Computed values

With HSE06+D3, we obtain for tetragonal In₂SbAs in I4̄2d a magnetic moment of 0.00 μB per atom.

With r²SCAN, we obtain for InSb(P2O7)2 in Pna21 a modulus of rigidity of 51 GPa and an elastic modulus (E) of 120 GPa.